Computed values

Compound & Symmetry & Theory & Formation energy [eV per atom] \\
\hline
Sc3AuO6 & P-1 & HSE & -2.76 \\
AgHC2O2 & P2_1/c & r2SCAN+rVV10 & -0.52 \\